First-principles data

[DFT (PBEsol)] Ba1 S3 Sn2 (P3̄m1, No. 164): formation energy = -0.97 eV atom⁻¹
[r2SCAN meta-GGA] La3 N1 O1 Se2 (C2/m, No. 12): formation energy = -2.59 eV atom⁻¹
[DFT-LDA] Ba4 Hf1 O8 Sn1 (Cmmm, No. 65) (remark: doubtful: it includes the strain energy of another functional's geometry): formation energy = -3.21 eV atom⁻¹
[DFT (PBEsol)] Al4 As1 Sb3 (Pmm2, No. 25): formation energy = -0.18 eV atom⁻¹
[r2SCAN meta-GGA] YPt2Ge2 (I4/mmm): formation energy = -0.87 eV atom⁻¹
[HSE06 hybrid DFT] Ba1 Pb2 Sn1 Te4 (P4/mmm, No. 123): formation energy = -0.77 eV atom⁻¹
[MACE-MPA-0 (machine-learned potential)] Ca2CdO3 (Immm): formation energy = -2.21 eV atom⁻¹
[HSE06 hybrid DFT] Ag5 Au2 (C2/m, No. 12): formation energy = -0.04 eV atom⁻¹
[HSE06 hybrid DFT] Cu2 Na2 Se4 Zr1 (C2/m, No. 12): formation energy = -1.09 eV atom⁻¹
[RPA@r²SCAN] YGe2 (I4/mmm) (remark: doubtful: it includes the strain energy of another functional's geometry): formation energy = -0.40 eV atom⁻¹
[r2SCAN meta-GGA] Ir2 Nb1 V5 (P4̄m2, No. 115): formation energy = -0.51 eV atom⁻¹
[DFT (PBEsol)] Pt5CdP (P4/mmm): formation energy = -0.37 eV atom⁻¹